- Cu at the Σ9 (114)[1-10] symmetric tilt grain boundary in bcc Mo, 1.19 solute atoms per nm²: RPBE (remark: the same calculation in r2SCAN missed its lab check) lowest segregation energy E_seg,min with respect to the most stable solute site in bulk Mo (negative if bound) -0.87 eV